Simulation summary

1. a free-standing (101) film of 12 cation layers cut from polar orthorhombic (Pca21) HfO2, polar axis c, 1×2 cell, with 1 × (O²⁻ added on the positive face and O²⁻ taken off on the negative face) per 73 Å² cell: r2SCAN+rVV10 (remark: not checked against measurements) avg. O bond length (O CN = 2, positive polar face) 1.99 Å, mean Bader partial charge on oxygen atoms bridging 2 cations at the face toward which the polarization points -1.26 e, avg. O bond length (O CN = 3, positive polar face) 2.11 Å, mean Bader partial charge on oxygen atoms bridging 3 cations at the face toward which the polarization points -1.32 e
2. a free-standing (111) film of 4 cation layers cut from monoclinic (P21/c) Hf0.5Zr0.5O2, Hf and Zr in alternate planes, bare: r2SCAN+rVV10 (remark: not checked against measurements) mean bond length of surface oxygen with 2 cation neighbours 2.00 Å, mean net Bader charge of surface O coordinated to 2 metal atoms -1.26 e, mean bond length of surface oxygen with 3 cation neighbours 2.15 Å, mean net Bader charge of surface O coordinated to 3 metal atoms -1.33 e, mean bond length of surface oxygen with 4 cation neighbours 2.21 Å, mean net Bader charge of surface O coordinated to 4 metal atoms -1.35 e
3. vacuum-separated ZrO2 (001) slab containing 8 cation planes and constructed from the antipolar orthorhombic structure (space group Pbca), indexed with a = 10.1 Å, b = 5.3 Å, c = 5.1 Å, no adsorbates: r2SCAN+rVV10 (remark: not checked against measurements) mean bond length of surface oxygen with 2 cation neighbours 2.00 Å, mean net Bader charge of surface O coordinated to 2 metal atoms -1.26 e, mean bond length of surface oxygen with 3 cation neighbours 2.14 Å, mean net Bader charge of surface O coordinated to 3 metal atoms -1.33 e, mean bond length of surface oxygen with 4 cation neighbours 2.25 Å, mean net Bader charge of surface O coordinated to 4 metal atoms -1.36 e